r²SCAN gives monoclinic Ge$_3$SiO$_8$ [P2/m] (under biaxial strain of +1% in the (100) plane) a longest distance from Si to its first shell of neighbours of 1.826 Å and a strain normal to the (100) plane of -1.031 %.

GGA-PBEsol gives monoclinic TiSi$_2$O$_6$ [C2] (under biaxial strain of -0.8% in the (001) plane) a longest distance from Si to its first shell of neighbours of 1.630 Å and a strain normal to the (001) plane of 0.023 %.

GGA-PBEsol predicts that orthorhombic GeSiO$_4$ [Cmmm] (uniaxial [100] strain of +1%) has a longest distance from Si to its first shell of neighbours of 1.820 Å and a mean transverse strain of -0.121 %.

r²SCAN predicts that monoclinic Sn$_4$Si$_4$C$_5$Ge$_3$ [Pm] (under biaxial strain of -1.5% in the (100) plane) has a longest distance from Si to its first shell of neighbours of 2.020 Å and a strain normal to the (100) plane of 0.922 %.

GGA-PBEsol gives orthorhombic PbSiGe$_2$ [Pmm2] (uniaxial [100] strain of -0.8%) a longest distance from Si to its first shell of neighbours of 2.636 Å and a mean transverse strain of 0.213 %.

GGA-PBE predicts that monoclinic GeSi$_4$C$_5$ [Cm] (uniaxial [010] strain of -1.5%) has a longest distance from Si to its first shell of neighbours of 1.906 Å and a mean transverse strain of 0.220 %.

GGA-PBE gives HfTiSi4 [F222] a longest distance from Si to its first shell of neighbours of 3.305 Å.

GGA-PBE predicts that CoRu3Si4 [Pm] (at 6 GPa) has a longest distance from Si to its first shell of neighbours of 2.919 Å and a change in volume of -2.682 %.